Calculated properties

1. baddeleyite-type HfO2, Li_i–La_Hf complex, charge +2, spin 1, about C1 symmetry, nucleus: Hf with 7 O at 2.04 to 2.20 Å and 1 Li at 2.51 Å, 2.08 Å from the atom with the most spin: r2SCAN on HSE06 geometries (remark: the isotropic part lacks core polarization) A_iso(¹⁷⁷Hf) -11.0 MHz, axial part (A∥ − A_iso)/2 of the ¹⁷⁷Hf hyperfine tensor 0.33 MHz
2. O on N's site with added H near the interface of Si3N4 on the polar faces of GaN, 6.0 Å into the GaN from interface 2, the N face, (000-1), of GaN against Si3N4: DFT (r2SCAN) (remark: one site in one model; shallow levels aren't counted) equilibrium trap charge state with the Fermi level at E_v of GaN 2 e, q(E_F = E_CBM), GaN 0.00 e
3. H interstitial in amorphous In-Hf-O (In:Hf = 5:1), 155-atom sample no. 1: r2SCAN + transition-state theory (remark: a learned potential made the glass; the activation energy is too high, to judge by measurements on In-Ga-Zn oxides) activation energy for defect diffusion (charge +1, 100–400 °C) 1.25 eV, base-10 logarithm of the diffusivity prefactor D_0 in cm²/s in the +1 charge state, 100–400 °C -1.3
4. initially uncovered monoclinic-phase WO3 (001) facet following adsorption of 2.8 HBr per square nanometre, 1.08 nm² cell: r2SCAN+rVV10 (remark: from a provisional projection) baseline mean ICOHP per surviving W–O back bond, prior to modification, surface W that goes on to bond 1 added Br -7.01 eV, bond-averaged ICOHP for intact back bonds from surface W with 1 added Br to neighboring O, after modification -7.02 eV
5. Si3Ge:Sn (P-4m2, [Sn] = 1.9×10²⁰ cm⁻³, 0.521% of Si sites), ordered alloy, periodic array of neutral dopants, site beside 2 Si and 2 Ge, at the undoped r2SCAN lattice, site symmetry mm2, no spin-orbit coupling: DFT (r2SCAN) (remark: not checked against measurements; another form is close in energy, and other methods may prefer it) electron–dopant scattering potential (rms matrix element × cell volume) for states 0.40 Å⁻¹ apart and 0.20 eV from the band edge 11 eV Å³
6. elementary step Al(C2H5)F2* + * → AlF2* + C2H5* on Al-terminated NiAl(100): harmonic transition-state theory on optB88-vdW//rev-vdW-DF2 (remark: the same calculation in rev-vdW-DF2 missed its lab check on barriers) decadic logarithm of the forward rate coefficient in s⁻¹ at 200 °C 6.7, decadic logarithm of the forward rate coefficient in s⁻¹ at 300 °C 7.7, decadic logarithm of the forward rate coefficient in s⁻¹ at 400 °C 8.4, common logarithm of the rate constant of the back reaction in s⁻¹ per site, at 300 °C and unit coverages 7.7, log10 of the reactive sticking coefficient at 300 °C 0.0
7. clean AlN(10-10) surface, C atom (bonded to 2 F and C, and to N of the surface) of intact adsorbed hexafluorobutadiene, coverage 1.08 per nm²: PBEsol ΔSCF on r2SCAN+rVV10 geometries (remark: its lab check passed, but had no case like this; at best metastable, as a reacted form is lower) C 1s core-level binding energy (CLBE, from the surface's pre-adsorption vacuum level, aligned to one measured peak) 294.79 eV
8. interstitial O in amorphous InGaZnO4 (cooled at 3 K/ps), at a site where it rests at charge 0 as a peroxide ion, with O bonded to In at 2.19 Å, In at 2.22 Å, Zn at 2.26 Å, and O bonded to Ga at 2.10 Å, Zn at 2.11 Å: DFT (r2SCAN) (remark: a learned potential made the glass; not checked against measurements, and a related check on crystals missed; one site in one model) charge-state transition level (0/−2) referenced to the VBM 0.63 eV
9. pristine p(2×2)-reconstructed Ge(100) with buckled dimers, surface Ge atom (bonded to 2 Ge, and to O of the adsorbate; 0.2 Å above the adsorbate-free surface's top heavy atom) beside adsorbed atomic O, coverage 0.78 per nm²: r2SCAN on r2SCAN+rVV10 geometries (remark: a bond of the surface opens) Bader atomic charge q(Ge) in the electronic ground state 0.68 e, q_Bader(Ge) with the core hole (hole charge included) 0.64 e
10. amorphous InGaO_x (In/Ga = 2/1), O atom (bonded to 3 In at 2.08 to 2.13 Å), defect-free, quenched sample 4: DFT (r2SCAN) (remark: such values missed their lab check; a learned potential made the glass) ¹⁷O NMR quadrupolar coupling parameter C_Q 3.42 MHz, η_Q 0.49
11. vapor-phase protolysis Si(CH3)2(N(CH3)2)(OCH3) + CH3OH → Si(CH3)(N(CH3)2)(OCH3)2 + CH4: CCSD(T)//ωB97X-D3(BJ) ΔH_rxn at 298 K -121.2 kJ/mol
12. Cu(100) (clean surface), ordered monolayer of the alcohol C10H5F17O (R-OH → RO* + ½ H2, R = 1H,1H,2H,2H-perfluorodecyl), 3.16 molecules per nm², 1 per cell: rev-vdW-DF2 (remark: this kind of calculation missed its lab check; such tilts were far too large) off-normal tilt of the molecular chains 41 degrees
13. HfO2:Sc (Pca2₁, 6.25% cation-site substitution, 1.56% of O sites vacant for charge balance), (111) film at -1% biaxial strain, one quasi-random Hf30Sc2O63 cell, uniform polarization reversal with the polar and spacer layers swapping roles: r2SCAN+rVV10 volume per cation site (TS) 32.82 Å3, calculated VBM–CBM gap (at the transition state) 4.48 eV
14. breaking of the silicon-silicon bond in Si(SiH3)(OH)2-SiH3 (a molecular model of silicon) by HF under aqueous conditions, 2 further explicit waters, etchant at 1 mol/L, associative path: LC-ωPBE-D3(BJ)/SMD//B3LYP-D4 (remark: this method missed its lab check; the change with temperature is unreliable) log10(k_Eyring/s⁻¹) per bond at 80 °C with 1 mol/L etchant -3.4
15. beta-Ga2O3 (C2/m), Pd on Ga's site, charge -1, spin 1, on the Ga site with 6 O at a mean 2.00 Å, about Cs symmetry, nucleus: O with 3 Ga at 1.84 to 2.03 Å and 1 Pd at 2.17 Å, 2.17 Å from the atom with the most spin, mean of 3 alike: hybrid DFT (HSE06) oxygen-17 hyperfine interaction tensor eigenvalue closest to zero -24.3 MHz, oxygen-17 hyperfine interaction tensor eigenvalue with the middle absolute value -24.4 MHz, largest-magnitude principal value of the ¹⁷O hyperfine tensor -47.0 MHz, A_iso^core(¹⁷O) 5.62 MHz
16. Al-doped MgZnO2 (Pmc2₁), 12.5% Al_Mg, 2.6×10²¹ cm⁻³, ordered alloy, periodic array of neutral dopants, at the undoped r2SCAN lattice, no spin-orbit coupling: DFT (r2SCAN) (remark: the same calculation in HSE06 missed its lab check) Burstein–Moss shift ΔE_BM (undoped host, rigid bands, same electron concentration) 1.588 eV, rigid-band electron optical effective mass of the undoped host at equal carrier density 0.601 m_0, unscreened Drude plasma frequency of the pure host with equivalent rigid-band electron doping 2.46 eV